## IrF5_ads + AlH3F_ads → IrHF5_ads + AlH2F_ads over Ir(111)
optB88-vdW//rev-vdW-DF2 results
remark: the same calculation in rev-vdW-DF2 missed its lab check; a bond is so stretched that an adsorbate may be little more than its pieces; the barrier may be far too high, as the path may not begin at the reactant's lowest pose; no saddle, and the path may rise further
energy of the proposed path's top above the separately adsorbed reactants: 2.17 eV

## the reaction MoBr* + H* → Mo* + HBr* on Mo(321)
RPBE//rev-vdW-DF2 results
remark: no saddle, and the path may rise further; the top lies below the separated reactants or products
energy of the proposed path's top above the separately adsorbed reactants: 2.00 eV